DFT results

crystal & space group & method & quadrupole coupling size (S) [MHz] & highest NQR line (S) [MHz] & field gradient Vzz (Br) [×10²¹ V/m²] & field gradient's asymmetry (Br) & quadrupole coupling size (Br) [MHz] & highest NQR line (Br) [MHz] \\
\hline
C7H8BrNO2S & P21/c & r²SCAN+rVV10 & 6.89 & 3.56 & 73.4 & 0.07 & 548 & 274 \\